Task: estimate the rev-vdW-DF2 result for Ir in place of one Si atom in the top plane of the Si-terminated NbSi2(10-12) surface (Ir relaxes off the site).
Answer: height of Ir above the clean surface's top atoms 0.07 Å, displacement of Ir from the lattice site 1.42 Å, distance from Ir to the nearest Si 2.29 Å, distance from Ir to the nearest Nb 2.60 Å, Bader charge of Ir -1.49 e and largest displacement of a host atom 0.42 Å

Task: estimate the rev-vdW-DF2 result for iridium incorporated at one Si lattice site 2.5 Å beneath the Si-terminated (112) surface of MoSi<sub>2</sub> (tetragonal).
Answer: height of Ir above the clean surface's top atoms -2.19 Å, displacement of Ir from the lattice site 0.34 Å, distance from Ir to the nearest Si 2.46 Å, distance from Ir to the nearest Mo 2.53 Å, Bader charge of Ir -1.10 e and largest displacement of a host atom 0.35 Å